{"formula": "dissociation of adsorbed NH₂ to adsorbed NH and H on Sc/Si-terminated ScSi(010) (unit cell with c < a < b)", "xc": "harmonic transition-state theory on r2SCAN+rVV10//rev-vdW-DF2", "remark": "the same calculation in rev-vdW-DF2 missed its lab check on barriers", "log10 of the forward rate coefficient in s⁻¹ at 200 °C": -6.8, "log10 of the forward rate coefficient in s⁻¹ at 300 °C": -3.2, "log10 of the forward rate coefficient in s⁻¹ at 400 °C": -0.7, "log10 of the site-normalized backward rate constant in s⁻¹ at unit coverages, 300 °C": 1.2}